{"compound": "Fe4SeTe3", "space_group": "Fmm2", "method": "PBE", "lattice parameter along the a axis [angstrom]": 7.175, "lattice parameter b [angstrom]": 7.191, "c [angstrom]": 14.20, "theoretical density [g/cc]": 6.209, "average nearest-neighbour interatomic distance [angstrom]": 2.470, "mean Se–neighbor distance (4 nearest neighbors) [angstrom]": 2.404}
{"compound": "BiSbSeTe2", "system": "two-dimensional crystal", "method": "r2SCAN", "lattice parameter along the a axis [angstrom]": 4.264, "lattice parameter b [angstrom]": 22.19, "average nearest-neighbour interatomic distance [angstrom]": 2.965, "vertical distance between the top and bottom atoms [angstrom]": 7.386, "mean Sb–neighbor distance (3 nearest neighbors) [angstrom]": 2.921}